DFT results

GGA-PBEsol gives a neutral Y-site vacancy in rhombohedral BiMg$_{2}$O$_{6}$Y (R3) (40-atom host supercell) a calculated widest gap in the density of states around E$_{F}$ of 1.223 eV and a calculated energy gap between occupied and unoccupied states of 0.080 eV.
r²SCAN predicts that the (10-11) surface of RhPd (P-3m1) (9.1 Å film) has an electronic DOS in a window of about ±0.2 eV centered on the Fermi energy of 1.771 states/eV per atom.
r²SCAN predicts that the (010) surface of monoclinic C$_{4}$MoTi$_{2}$W (C2/m) (t$_{film}$ = 7.6 Å) has a ⟨d$_{NN}$⟩ of 2.084 Å, a separation of the film's two opposite outermost atomic planes of 6.227 Å and a minimum distance between any two atoms of 2.003 Å.
HSE gives Ni incorporated on the Zn sublattice in ilmenite-type O$_{3}$TiZn (1 of 8 replaced) a calculated widest gap in the density of states around E$_{F}$ of 4.590 eV, a calculated energy gap between occupied and unoccupied states of 4.590 eV, a total magnetization of the cell of 2 μ_B and a max. atomic spin moment m$_{s}$ of 1.749 μ_B. Measurements on undoped O3TiZn (R-3) find a band gap of 3.1 eV.
HSE predicts that Pt2AgGa2 (P4/mbm) (remark: doubtful: it includes the strain energy of another functional's geometry) has a formation energy per atom of -0.6 eV/atom.
r²SCAN predicts that the (101) surface of tetragonal MgRh$_{5}$Ta$_{4}$ (P4/mmm) (t$_{film}$ = 11.4 Å) has a surface energy per unit area of 2.5 J m⁻².
SevenNet-0 (machine-learned potential) predicts that the (10$\bar{1}$1) surface of rhombohedral Pd$_{3}$Sn$_{4}$ (R$\bar{3}$m) (t$_{film}$ = 11.0 Å) has a surface energy per unit area of 0.5 J m⁻².
r²SCAN predicts that the (100) surface of orthorhombic NbPt$_{2}$ScSn$_{2}$ (Pmn2$_{1}$) (t$_{film}$ = 8.8 Å) has an electron affinity (EA) of 4.1 eV.
DD-PBE0 predicts that a neutral Ba-site vacancy (next to 3 S and 3 Se) in rhombohedral Ba$_{4}$SSe$_{3}$ (R$\bar{3}$m) (32-atom host supercell) has a calculated energy gap between occupied and unoccupied states of 0.000 eV, a total magnetization of the cell of 2 μ_B and a max. atomic spin moment m$_{s}$ of 0.357 μ_B.
r²SCAN gives orthorhombic As$_{3}$BiLa$_{4}$O$_{4}$Ti$_{2}$Zn$_{2}$ (Fmm2) an electronic DOS in a window of about ±0.4 eV centered on the Fermi energy of 0.494 states/eV per atom and an alloy formation enthalpy from the P$\bar{4}$m2 parent compounds La$_{2}$TiZnAs$_{2}$O$_{2}$ and La$_{2}$TiZnBi$_{2}$O$_{2}$ of 7.964 meV/atom.
r²SCAN predicts that S substituting for Sb in Al4As3Sb (I212121) (1 in 4) (remark: doubtful) has a total magnetization of the cell of 0.473 μ_B and a max. atomic spin moment m$_{s}$ of 0.032 μ_B.
revTPSS gives monoclinic GePTe$_{3}$ (P2$_{1}$/m) a calculated energy band gap of 0.0 eV.
r²SCAN+rVV10 gives the (100) surface of tetragonal CoCuTi$_{6}$ (I4/mmm) (t$_{film}$ = 4.2 Å) an electron work function of 4.1 eV.
r²SCAN+rVV10+SOC gives the (10-10) surface of LaPdGa (P-62m) (18.6 Å film) an electronic DOS in a window of about ±0.2 eV centered on the Fermi energy of 0.658 states/eV per atom.
WC gives a neutral Pd-on-Zn antisite (8-fold site) in tetragonal HfPdZn$_{4}$ (P4/mmm) (24-atom host supercell) an electronic DOS in a window of about ±0.4 eV centered on the Fermi energy of 0.463 states/eV per atom.
PBEsol+DMFT gives orthorhombic FeO$_{4}$S (Pmn2$_{1}$) (remark: not the ground state) a largest screened d-shell local moment in the paramagnetic phase of 3.887 μ_B and a largest instantaneous d-electron local moment of 3.902 μ_B.
DFT-LDA predicts that Sb incorporated on the Te sublattice in orthorhombic Mo$_{3}$Se$_{6}$Te$_{2}$W (Pmm2) (1 of 4 replaced) (remark: doubtful: it includes the strain energy of another functional's geometry) has an energy of substitution of 1.3 eV.
DFT-LDA gives Te incorporated on the Cl sublattice (site 2 of 2) in hexagonal Cl$_{2}$Ni (P6$_{3}$mc) (1 of 16 replaced) (remark: doubtful: the moment doesn't fit the electron count, so bands are partly filled on this k-mesh) a total magnetization of the cell of 14.07 μ_B and a max. atomic spin moment m$_{s}$ of 1.399 μ_B.
r²SCAN+rVV10 predicts that a 2D sheet of monoclinic NbNi$_{2}$SeTe$_{2}$ (P2$_{1}$/m) (layer count 1) has a calculated energy band gap of 0.0 eV.
GGA-PBEsol predicts that the (110) surface of orthorhombic In$_{3}$P$_{2}$Sb (Cmc2$_{1}$) (t$_{film}$ = 8.4 Å) has a calculated energy band gap of 1.3 eV.
AM05 gives the (001) surface of tetragonal Al$_{2}$Ru (I4/mmm) (t$_{film}$ = 16.8 Å) (remark: doubtful: it includes the strain energy of another functional's geometry) a surface energy per unit area of 1.9 J m⁻².
PBEsol+DMFT gives the (100) surface of monoclinic CoNi$_{2}$Pt$_{3}$ (C2/m) (t$_{film}$ = 12.9 Å) a largest screened d-shell local moment in the paramagnetic phase of 1.597 μ_B, a largest instantaneous d-electron local moment of 1.924 μ_B and a quasiparticle mass enhancement 1/Z of 2.923.
GGA-PBEsol predicts that Ca incorporated on the Ru sublattice in pyrite-type O$_{2}$Ru (1 of 8 replaced) has an electronic DOS in a window of about ±0.4 eV centered on the Fermi energy of 0.608 states/eV per atom.
PET-OMAD-S (machine-learned potential) predicts that neutral H in an interstitial position in trigonal C$_{3}$NbTi$_{2}$ (P$\bar{3}$m1) (24-atom cell, chemical potentials of the pure elements) has an energy of formation of 0.8 eV.
PET-OMAD-S (machine-learned potential) predicts that Se incorporated on the Te sublattice in tetragonal InTeZr (P4/nmm) (1 of 8 replaced) has an energy of substitution of -0.4 eV.
GGA-PBEsol gives the (100) surface of tetragonal Ge$_{2}$NpPd$_{2}$ (I4/mmm) (t$_{film}$ = 4.1 Å) an electronic DOS in a window of about ±0.2 eV centered on the Fermi energy of 1.650 states/eV per atom, a spin polarization around the Fermi energy of 60.65 % and a max. atomic spin moment m$_{s}$ of 3.720 μ_B.
vdW-DF gives the (001) surface of CaGeO$_{3}$ perovskite (Pnma) (t$_{film}$ = 10.5 Å) (remark: doubtful: it includes the strain energy of another functional's geometry) a surface energy per unit area of 1.0 J m⁻².
r²SCAN predicts that a neutral Ag vacancy (site 5 of 7) in AuAg14Bi (Amm2) (32-atom cell) has a mean outward NN displacement Δr around the defect of -0.029 Å and a maximum host-atom displacement of 0.069 Å.
r²SCAN gives a neutral Al-on-P antisite (4-fold site) in tetragonal AlLa$_{2}$Ni$_{4}$P$_{3}$ (P$\bar{4}$m2) (30-atom host supercell) an electronic DOS in a window of about ±0.4 eV centered on the Fermi energy of 0.564 states/eV per atom.
r²SCAN+rVV10+SOC predicts that N incorporated on the B sublattice in rhombohedral B$_{2}$Pt$_{3}$ (R$\bar{3}$c) (1 of 16 replaced) has an energy of substitution of 4.0 eV.
r²SCAN gives a neutral Ba-site vacancy (site 1 of 2) in trigonal Ba$_{3}$LaO$_{9}$Sn$_{2}$ (P$\bar{3}$m1) (30-atom host supercell) an electronic DOS in a window of about ±0.4 eV centered on the Fermi energy of 0.798 states/eV per atom.
HSE predicts that the (100) surface of tetragonal Ga$_{2}$LaPdRh (P4/nmm) (t$_{film}$ = 6.5 Å) has an electronic DOS in a window of about ±0.2 eV centered on the Fermi energy of 0.552 states/eV per atom.